Calculated properties

According to PBEsol, BaSr3Mg2As4 [Cm] (+1.5% uniaxial strain along [001], other dimensions held) has a lowest optical phonon at the zone centre (negative if imaginary) of 66.36 cm⁻¹.
At the r2SCAN level, MgPb2Sn2S5 [Imm2] shows a lowest optical phonon at the zone centre (negative if imaginary) of -117.5 cm⁻¹.
According to PBEsol, SrRhGa [P4/nmm] (-1.5% biaxial strain in the (001) plane) has a lowest optical phonon at the zone centre (negative if imaginary) of 92.58 cm⁻¹.
At the r2SCAN level, behierite (BTaO4) shows a lowest optical phonon at the zone centre (negative if imaginary) of 162.0 cm⁻¹, a mean lattice thermal conductivity at 300 K of 47.77 W/(m K), a lattice thermal conductivity across the c axis at 300 K of 44.60 W/(m K) and a mean lattice thermal conductivity at 300 K with a single isotope of each element of 47.93 W/(m K).